First-principles data

Within DFT-r2SCAN, the (10-12) surface of Sc2CSe (P63/mmc) (remark: on (10−12), N next to Sc, H to C and Sc) is found to have a barrier to splitting adsorbed NH3 in r2SCAN of 0.62 eV and a transition-state energy for splitting NH3 in r2SCAN of -0.76 eV.
Within HSEsol, YCu2ScTe4 (P2/m) is found to have a magnetic moment of 0.00 μB per atom.
Within r2SCAN+U, a (1 0 $\bar{2}$) slab of Ni$_7$Ga$_2$O$_{10}$ (P2$_1$/m, monoclinic) is found to have a surface energy of 1.74 J/m².
A (1 1 0) slab of ScNi$_4$Si (Cmmm, orthorhombic) (no spin) was studied in DFT-r2SCAN, where its surface energy equals 2.09 J/m².
Within DFT-PBEsol, Sr$_3$InGa$_3$O$_6$(AsO$_4$)$_2$ (P321, trigonal) is found to have a density of 5.05 g/cm³ and an energy above competing phases of 65 meV/atom.
Within r2SCAN+rVV10, RbThIr$_3$Ge$_3$ (P4/nmm, tetragonal) is found to have a formation energy of -0.60 eV per atom.
Mg$_{35}$Se (Pm, monoclinic) was studied in DFT-r2SCAN, where its theoretical band gap equals 0.00 eV.
Within r2SCAN+rVV10, NaTlS$_3$ (P$\bar{1}$, triclinic) is found to have a density of 4.44 g/cm³, an energy above competing phases of 42 meV/atom and a cohesive energy of 3.05 eV/atom.
Within r2SCAN+rVV10, La$_4$ScAu$_2$Bi (I4/mcm, tetragonal) is found to have a bulk modulus of 52 GPa.
Ag$_8$Ru$_8$O$_{27}$ (P1, triclinic) was studied in DFT-r2SCAN, where its volume equals 11.8 Å³ per atom.
Within DFT-HSE06, Li2TlCa4InO8 (P4mm) is found to have a theoretical least direct gap of 1.50 eV and a theoretical band gap with spin-orbit coupling of 1.48 eV.
The (001) surface of Ta4SbSe2 (I4/mmm) was studied in r2SCAN+D4, where its surface energy equals 0.20 J/m².
The (21-31) surface of ZrRuAs (P-62m) was studied in DFT-r2SCAN, where its surface energy equals 1.75 J/m².
Within r2SCAN+rVV10, NaHoGe$_2$Te$_4$ (R3m, rhombohedral) is found to have a volume of 29.0 Å³ per atom.
Within DFT-r2SCAN, MoTeO6 (P21/c) is found to have a magnetic moment of 0.00 μB per atom.
Within DFT-r2SCAN, a neutral Sn-site vacancy in NaSn$_2$I$_5$ (Cmcm, orthorhombic) (Sn-rich) is found to have a formation energy of 1.60 eV.